Dy2Pd3Ga5 (Ibam) by r2SCAN, quasi-harmonic to first order => mean linear thermal expansion coefficient at room temperature from r2SCAN 12.3 ppm/°C, mean linear CTE (300–1000 K, r2SCAN) 12.7 ppm/°C, r2SCAN Grüneisen parameter γ at room temperature 1.87, thermal pressure coefficient αK_T at room temperature calculated with r²SCAN 4.13 MPa/K
CdSiN2 (I-42d) by DFT-HSE06 => mean atomic volume 11.7 Å^3/atom
InTi2Si2N5 (R-3m) by r2SCAN+rVV10, for the best-conducting or the mean polarisation => lowest plasmon energy for the electric field along the most conductive direction or averaged over directions 2.99 eV
Zr3Si (Pnma) by DFT-r2SCAN => formation energy from the elements -0.55 eV/atom; vs expt.: Zr3Si (P42/n): formation enthalpy -52 kcal/mol, or -0.564 eV/atom (single crystal, 298.15 K)
Ba4PtGa2 (P-3m1) by DFT-r2SCAN => mean atomic volume 42.4 Å^3/atom
LiPtH2 (R-3m) by DFT-r2SCAN => magnetic moment 0.00 μB per atom
ZnAl2SiP4 (P-42m) by r2SCAN+rVV10 => mean atomic volume 19.6 Å^3/atom
ZrIBr (P-3m1) by DFT-HSE06 => calculated smallest valence-to-conduction band separation at the same k-point 1.42 eV
ScZrN2 (R-3m) by DFT-r2SCAN => lowest plasma energy ħω_p over all polarisations 6.32 eV, α_sol (flat surface) 30 %, −ε_1/ε_2 at 633 nm 4.15, spectral reflectance at 633 nm 83 %, luminous transmittance T_lum at a film thickness of 10 nm 90 %
InTeCl (Pm) by r2SCAN+rVV10 => wavenumber of the lowest optical phonon at the Γ point 23 cm-1, maximum zone-center phonon frequency with LO-TO splitting 343 cm-1
TiP (Fm-3m) by isotropic Eliashberg theory in PBEsol => isotropic Eliashberg T_c 4.6 K
CsPbBiS3 (P21/m) by r2SCAN+rVV10 => wavenumber of the lowest optical phonon at the Γ point 32 cm-1, maximum zone-center phonon frequency with LO-TO splitting 255 cm-1, average frequency of the IR-active modes 60 cm-1
Ba2PbO3 (Immm) by r2SCAN+rVV10 => formation energy from the elements -2.26 eV/atom
BeCO3 (Ama2) by DFT-HSE06 => calculated bandgap 7.81 eV
Li2CoRhO4 (Pmc21) by r2SCAN+U => theoretical density 5.31 g/cm^3, E_compound − E_competing phases 51 meV/atom
Mg3PbSe (R-3m) by r2SCAN+rVV10 => formation energy from the elements -0.25 eV/atom
Sm2OSF2 (P63/m) by DFT-r2SCAN => theoretical density 6.55 g/cm^3, E_compound − E_competing phases 1 meV/atom
Li5PdCuSi2 (P3m1) by DFT-r2SCAN => maximum zone-center phonon frequency without the nonanalytic correction 447 cm-1, lowest optical phonon frequency 80 cm-1, r.m.s. frequency √⟨ω²⟩ of the vibrational modes 295 cm-1
Li3Zn2SbO6 (C2/m), temperature: 300 by Boltzmann equation in r2SCAN => mean relative phonon linewidth at room temperature (r2SCAN) 13.1 %
Bi(NH2)Se (Immm) by DFT-r2SCAN => calculated Kane energy at the minimum direct band gap 8.06 eV, calculated blueshift of the optical absorption onset from the electronic band gap 0.00 eV
ZnThN2 (P63/mmc) by DFT-r2SCAN => calculated bandgap 2.06 eV
BaZn2O3 (Cmc21) by DFT-r2SCAN => magnetic moment 0.00 μB per atom
yttrium aluminum garnet (Y3Al5O12) by DFT-r2SCAN => theoretical density 4.55 g/cm^3, E_compound − E_competing phases -22 meV/atom, cohesive energy (E_coh) 6.80 eV/atom; vs expt.: density 4.55 g/cm³ (cubic, synthetic)
ScRh3B (Pm-3m) by isotropic Eliashberg theory in PBEsol => isotropic Eliashberg T_c 0.0 K